{"compound": "scandium orthotantalate", "space_group": "No. 119", "method": "DD-r2SCANH", "theoretical smallest direct gap [eV]": 5.437}
{"compound": "Ga2CS", "space_group": "No. 115", "system": "at the lattice parameters of Al2CS", "method": "PBEsol", "theoretical smallest direct gap [eV]": 1.835}
{"compound": "BeHg4Se5", "space_group": "No. 82", "method": "MGGAC", "theoretical smallest direct gap [eV]": 0.901}
{"compound": "pearl ash", "space_group": "No. 193", "method": "DD-PBE0", "theoretical smallest direct gap [eV]": 8.454}